Simulation summary

YTaSe4 in P-4m2
functional: GGA-PBEsol
ΔE_f: -0.88 eV per atom